| Compound | Symmetry | Functional | Remark | B/G ratio | vl [km/s] | Shear-wave speed cs [km/s] | Mean sound speed [km/s] | Debye temperature θD [K] | Minimum phonon thermal conductivity [W m-1 K-1] |
|---|---|---|---|---|---|---|---|---|---|
| V6FePd | Pm-3 | r2SCAN | metallic, and in good metals electrons carry most of the heat | 1.96 | 6.72 | 3.71 | 4.13 | 522 | 1.4 |